compound & system & functional & remark & result \\
\hline
amorphous form of In2O3 & O atom (bonded to 3 In; 3.22 Å from the defect) at interstitial H (charge +1; as a hydroxyl; nearest metals In at 2.5 Å, In at 2.6 Å, In at 2.9 Å, In at 3.1 Å and In at 3.3 Å) & LAK on r2SCAN geometries & such values missed their lab check; a learned potential made the glass; the structure isn't a minimum in HSE06 & ¹⁷O QCC (C_Q) 4.69 MHz \\
amorphous phase of In-Ga-Zn-O with 3:1:2 cation stoichiometry & O atom (bonded to 2 In and 1 Ga; 3.41 Å from the defect) at interstitial H (charge -1; as a hydroxyl; nearest metals Ga at 2.4 Å, In at 2.6 Å, In at 2.7 Å, Zn at 3.3 Å and In at 3.6 Å) & LAK on r2SCAN geometries & such values missed their lab check; a learned potential made the glass; it may ionize in a larger cell; metals trap two of the electrons, and in HSE06 such forms are almost never as stable as charge +1 & ¹⁷O QCC (C_Q) 4.69 MHz \\
amorphous InGaZnO4 of low density (5.53 g/cm³) & O atom (bonded to 2 In and 1 Zn; 3.47 Å from the defect) at interstitial H (charge +1; as a hydroxyl; nearest metals Ga at 2.4 Å, Ga at 2.5 Å, In at 2.7 Å, Ga at 2.8 Å and In at 3.5 Å) & HSE06 on r2SCAN geometries & such values missed their lab check; a learned potential made the glass & ¹⁷O QCC (C_Q) 5.30 MHz \\
amorphous GaZnO_x (Ga/Zn = 2/1) & O atom (bonded to 3 Ga and 1 Zn; to 2 Ga and 1 Zn without the defect; 3.29 Å from the defect) at interstitial H (charge -1; as a hydroxyl; nearest metals Ga at 2.4 Å, Zn at 2.4 Å, Ga at 2.7 Å, Ga at 2.9 Å and Ga at 2.9 Å) & HSE06 on r2SCAN geometries & such values missed their lab check; a learned potential made the glass; metals trap two of the electrons, and in HSE06 such forms are almost never as stable as charge +1; includes a lasting rearrangement of the glass & ¹⁷O QCC (C_Q) 2.38 MHz \\
amorphous InGaO_x (In/Ga = 1/1) & O atom (bonded to 3 In and 1 Ga at 2.05 to 2.23 Å), defect-free, quenched sample 1 & LAK on r2SCAN geometries & such values missed their lab check; a learned potential made the glass & ¹⁷O QCC (C_Q) 1.29 MHz \\
amorphous phase of In-Ga-Zn-O with 1:3:2 cation stoichiometry & O atom (bonded to 2 Ga and 1 Zn; 3.31 Å from the defect) at an O vacancy holding one H (charge -1; as H on metal; the missing O was bonded to 1 In, 1 Ga and 2 Zn; nearest metals Ga at 1.5 Å, Zn at 1.9 Å, Zn at 2.6 Å, In at 2.7 Å and Ga at 3.6 Å) & DFT-r2SCAN & such values missed their lab check; a learned potential made the glass; it may ionize in a larger cell; metals trap two of the electrons, and in HSE06 such forms are almost never as stable as charge +1 & ¹⁷O QCC (C_Q) 3.36 MHz; electric-field-gradient (EFG) asymmetry η 0.89 \\
amorphous Ga2O3 & O atom (bonded to 3 Ga at 1.90 to 2.13 Å), defect-free, quenched sample 4 & HSE06 on r2SCAN geometries & such values missed their lab check; a learned potential made the glass & ¹⁷O QCC (C_Q) 5.37 MHz \\
amorphous phase of In-Ga-Zn-O with 10:1:1 cation stoichiometry & O atom (bonded to 4 In; 3.16 Å from the defect) at an O vacancy holding two H (charge +2; as one H on metal and a hydroxyl; the missing O was bonded to 3 In and 1 Zn; nearest metals In at 1.9 Å, In at 2.3 Å, Zn at 2.6 Å, In at 2.8 Å and In at 3.4 Å) & DFT-r2SCAN & such values missed their lab check; a learned potential made the glass & ¹⁷O QCC (C_Q) -1.25 MHz; electric-field-gradient (EFG) asymmetry η 0.81 \\